Simulation summary

- Hf0.75Zr0.25O2:Al (Pca2₁, 6.25% cation-site substitution, 1.56% of O sites vacant for charge balance), σ = 0, single SQS configuration, Hf23Zr7Al2O63: LDA mean static permittivity (at fixed strain) 24.1, static permittivity along the long axis a (at fixed strain) 20.2, static permittivity along b (at fixed strain) 24.3, static permittivity along the polar axis c (at fixed strain) 28.0
- amorphous Hf2Si2O5N2, reaction Hf-O + H2 → Hf-H + H-O of one molecule with one Hf-O bond, at one 2.11 Å bond picked for a low product, with the attacked Hf bonded to 4 O and 2 N, and the leaving O to 3 Hf at angles of 91° and 122° to the bond: r²SCAN+rVV10 (remark: this method missed its lab check on reaction energies; a learned potential made the glass; other bonds change too; the search is unsure in glasses with a metal) free energy of reaction (each gas at 1 bar, 25 °C) 0.26 eV, free energy of reaction (each gas at 1 bar, 400 °C) 0.77 eV, free energy of reaction (each gas at 1 bar, 900 °C) 1.46 eV
- monoclinic HfO2, Au atom occupying a Hf lattice site, net charge -3, off-centre Au in the optimised geometry, akin to an interstitial with an adjacent vacancy: r²SCAN on-site force constant of Au (softest direction) 4.8 eV/Å², on-site force constant of Au (intermediate direction) 8.0 eV/Å², on-site force constant of Au (stiffest direction) 33.4 eV/Å²
- α-quartz SiO2, complex of a Zr atom occupying a Si lattice site and a Zr atom occupying a Si lattice site, overall spin moment 1 μB when the defect charge is +1, 0 μB when it is 0: DD-r²SCAN (remark: it has rearranged away from the named sites; the pair isn't bound at some charges; one vibration describes it poorly; such barriers missed their lab check, and real ones can be far lower) Marcus capture barrier (hole capture at charge 0) 0.00 eV
- monoclinic ZrO2 (space group P21/c), Al on Zr's site next to C on O's site, charge +2, spin 1/2, on the O site with 3 Zr at a mean 2.09 Å, about C1 symmetry, nucleus: O with 1 C at 1.34 Å and 2 Zr at 2.10 to 2.36 Å, 1.34 Å from the atom with the most spin: HSE06 principal ¹⁷O hyperfine value (smallest in size) 7.74 MHz, principal ¹⁷O hyperfine value (middle in size) 8.88 MHz, principal ¹⁷O hyperfine value (largest in size) -47.6 MHz, core-polarization part of the isotropic ¹⁷O hyperfine coupling 14.3 MHz
- single B atom adsorbed on Pt(100): RPBE (remark: not checked against measurements) adsorption energy from the free atom (negative if bound) -7.577 eV
- surface-hydroxylated α-Al2O3(0001) with bridge-bonded OH at an areal density of 15.3 nm⁻², band of the O-H stretch of weakly hydrogen-bonded OH bonded to two Al (3 modes per cell) at the reacting site after the step O-H* + HfI4 → O-HfI3* + HI, supercell cross-section 1.4 nm²: r²SCAN+rVV10 (remark: such values missed their lab check in r2SCAN+rVV10; the product may have lower forms) harmonic wavenumber (intensity-weighted mean) 3747 cm-1, harmonic wavenumber with D in place of H 2730 cm-1
- C at the Se position paired with a vacancy of Se across the layer in a free-standing 2H-MoSe2 monolayer: HSE06 (remark: not checked against measurements) binding energy (positive if they attract) (between neutral defects) 1.37 eV
- Co substituting for Al at the Σ11 (113)[1-10] symmetric tilt grain boundary in L12 Al3Sc, 1.81 solute atoms per nm²: PBEsol + Landauer transport (remark: the same calculation in r2SCAN missed its lab check on pure metals' clean boundaries; the solute hardly binds there; the solute's site lies off the boundary plane; what a magnetic solute adds depends strongly on the functional; the functionals differ on the solute's moment; may not be converged) specific resistance added to the clean boundary's 0.15 fΩ m², specific resistance 1.86 fΩ m², mean electron reflection probability 51.8 %, Landauer conductance per area 0.2775 ×10¹⁵ S/m²
- gaseous La(NH2)(OiPr)2, name: amidodiisopropoxolanthanum: binary-encounter-Bethe (BEB) theory on G0W0 levels//ωB97X-D3(BJ) (remark: not checked against measurements) total electron-impact ionization cross section at 70 eV 31.1 Å², total electron-impact ionization cross section at 100 eV 30.3 Å², total electron-impact ionization cross section at 200 eV 24.1 Å², total electron-impact ionization cross section at 500 eV 14.2 Å², total electron-impact ionization cross section at 1000 eV 8.60 Å²
- thermal ALD of NiSi on Ni/Si-terminated NiSi(111) from Ni(EtCp)2, then SiH3CH3, doses: 10 Pa for 2 s then 100 Pa for 10 s, with 5 s purges: a mean-field microkinetic model on optB88-vdW//rev-vdW-DF2 (worse than guessing on published processes) (remark: this model missed its lab check; growth from the precursor alone may be false; the model has no sink for the precursor's carbon, so any that stays limits growth; no growth of NiSi, with solid C favoured; that may be false, as this functional puts deposition too far uphill) net Ni growth per cycle (300 °C) 0.00 atoms/nm², net Si growth per cycle (300 °C) 0.0097 atoms/nm², net Ni growth per cycle (400 °C) 0.00 atoms/nm², net Si growth per cycle (400 °C) 0.00 atoms/nm²
- interstitial H in amorphous Ga-Zn oxide (Ga:Zn = 1:5), Fermi level at the conduction band minimum, against ½H2: HSE06 (relaxed in HSE06) (remark: a learned potential made the glass; not checked against measurements) standard deviation over samples of the formation energy at the most stable site (charge +1) 0.20 eV
- a-InGaZnO4 model prepared by cooling at 3 K/ps, H atom (neighbours Ga at 1.62 Å (which has 3 O), Zn at 1.96 Å (4 O); nearest O at 2.50 and 2.75 Å) at an O vacancy holding one H (charge 0; as H on metal; the missing O was bonded to 1 In, 1 Ga and 2 Zn; nearest metals Ga at 2.0 Å, In at 2.1 Å, Zn at 2.1 Å, Ga at 2.9 Å and Zn at 3.3 Å): r²SCAN (remark: not checked against measurements; a learned potential made the glass; this form is never the stable one in HSE06) isotropic ¹H hyperfine coupling 37.1 MHz, principal ¹H hyperfine value (smallest in size) 32.9 MHz, principal ¹H hyperfine value (middle in size) 35.2 MHz, principal ¹H hyperfine value (largest in size) 43.1 MHz
- wurtzite AlN (space group P63mc, #186), complex of a Zn atom occupying an Al lattice site and a Ca atom occupying an Al lattice site, charge +1, spin 3/2, about Cs symmetry, nucleus: Al with 4 N at 1.86 to 1.90 Å, 1.9 Å from the atom with the most spin, mean of 2 alike, the lower in isotropic coupling's size of 2 such: HSE06 (remark: a state with opposed spins is lower; the ground state is unsure; the isotropic part lacks core polarization) isotropic ²⁷Al hyperfine coupling a -9.21 MHz, axial ²⁷Al hyperfine coupling b (A∥ = a + 2b) 0.31 MHz
- atomic H on the TiN(100) surface, lowest-energy site at a coverage of 1.4 H/nm²: rev-vdW-DF2 (remark: run without spin, though it may be magnetic) height of H above the clean surface's top atoms 1.82 Å, distance from H to the nearest Ti 1.77 Å, Bader charge of H -0.48 e
- gaseous Mo(NMe2)2, name: bis(dimethylamido)molybdenum: G0W0@ωB97X-D3(BJ)//ωB97X-D3(BJ) (remark: not checked against measurements) binding energy of occupied level 13 (counted from the highest, with levels of like energy grouped) 12.9 eV, binding energy of occupied level 14 (counted from the highest, with levels of like energy grouped) 13.6 eV, binding energy of occupied level 15 (counted from the highest, with levels of like energy grouped) 14.9 eV, binding energy of occupied level 16 (counted from the highest, with levels of like energy grouped) 15.2 eV, binding energy of occupied level 17 (counted from the highest, with levels of like energy grouped) 15.5 eV, binding energy of occupied level 18 (counted from the highest, with levels of like energy grouped) 15.7 eV
- diffusion of the pair of substitutional P and a vacancy on Si sites along the (114)[1-10] symmetric tilt grain boundary in C11b WSi2: GGA-PBEsol (remark: not checked against measurements) migration barrier (along [1-10]) 1.39 eV, migration barrier (along [22-1]) 2.62 eV, migration barrier in the easiest direction minus the bulk's 0.43 eV, migration barrier in the easiest direction minus the bulk's, plus the segregation energy -1.30 eV
- a parallel bilayer of CdI2-type ZnCl2 on HfS2 sliding from AbC AbC to AbC BcA stacking, sites lettered from the bottom, anions in capitals, strained to a common lattice: r²SCAN+rVV10 (remark: not checked against measurements) sliding barrier (out of AbC AbC stacking) 14.88 meV per unit cell, sliding barrier per area (out of AbC AbC stacking) 1.334 meV/Å², sliding barrier (out of AbC BcA stacking) 7.77 meV per unit cell
- In-Ga-Zn oxide (amorphous, 1:1:2 metal atomic ratio), O atom (bonded to 2 Ga and 1 Zn; 3.04 Å from the defect) at an O vacancy holding one H (charge -1; as H on metal; the missing O was bonded to 1 In, 1 Ga and 2 Zn; nearest metals In at 1.6 Å, Ga at 1.6 Å, Zn at 2.5 Å, Ga at 2.9 Å and Zn at 2.9 Å): r²SCAN (remark: such values missed their lab check; a learned potential made the glass; metals trap two of the electrons, and in HSE06 such forms are almost never as stable as charge +1) quadrupole coupling C_Q of ¹⁷O 5.05 MHz, field-gradient asymmetry η 0.51
- amorphous In-Ga-Zn oxide (In:Ga:Zn = 2:3:1), Ga atom (bonded to 4 O; 3.64 Å from the defect) at an O vacancy (charge 0; the missing O was bonded to 1 In and 2 Ga; nearest metals In at 1.6 Å, Ga at 1.8 Å, Ga at 2.1 Å, In at 2.9 Å and In at 3.6 Å): HSE06 on r²SCAN geometries (remark: such values missed their lab check; a learned potential made the glass) quadrupole coupling C_Q of ⁷¹Ga -15.6 MHz
- NbSi2 (space group P6222, #180), O(i) migration, highest-D direction, (001) in-plane, exposed to H2O and H2 each at 1 bar, Henrian behavior and no compound precipitation assumed: RPBE + harmonic transition-state theory on rescaled r²SCAN geometries and vibrations (remark: not checked against measurements; reaching this path from the most stable site may cost more) log10 of the permeability in atoms/(m s) (100 °C) -17.4, log10 of the permeability in atoms/(m s) (400 °C) -1.0, log10 of the permeability in atoms/(m s) (800 °C) 7.0
- Ge(001)-2×1 with all other surface sites capped by Cl, band of the Ge-H stretch of GeH bonded to three Ge (one mode per cell) at the reacting site after the step SiH4(g) → SiH3* + H* (at the two atoms of one dimer (bare Ge and bare Ge)), supercell cross-section 2.6 nm²: GGA-PBEsol (remark: not checked against measurements; the product may have lower forms) infrared intensity (per cell, field normal to the surface) 3.2 km/mol
- amorphous In-Ga mixed oxide with a molar In-to-Ga ratio of 3:1, O atom (bonded to 3 In and 1 Ga; 2.56 Å from the defect) at interstitial H (charge -1; as H on metal; nearest metals In at 1.8 Å, In at 1.9 Å, In at 2.9 Å, In at 3.2 Å and In at 3.3 Å): r²SCAN (remark: not checked against measurements; a learned potential made the glass; usually not the lowest form at this charge; without the cell's charged background, about 0.2 eV higher per unit of positive charge; with the core hole its sign may differ) initial-state O 1s binding-energy shift (relative to its element's mean in the defect-free film) -0.60 eV, initial-state O 1s binding-energy shift (relative to the same atom without the defect) -0.15 eV
- TiSi2 (space group Fddd, #70), random substitution of silicon by sulfur, 6.2 defects per 100 lattice sites, i.e. 9% of the Si sublattice: r²SCAN on PBEsol geometries density of states at the Fermi level 0.25 states/(eV atom)